Computed values

At the PBEsol level, Mg3ZnS3Se in Pmm2 (-2% biaxial strain in the (001) plane) shows a V/N of 22 Å3/atom.

At the MACE-MPA-0 (machine-learned potential) level, Cs2NiO2 in I4/mmm (in the Rb2NiO2 lattice) shows an arithmetic mean of the Voigt and Reuss shear moduli of 18.00 GPa, an aggregate Young's modulus Y (VRH) of 47.70 GPa, an elastic stiffness c11 of 52.47 GPa, an elastic stiffness c12 of 35.37 GPa, an elastic stiffness c13 of 35.20 GPa and an elastic stiffness c33 of 114.7 GPa.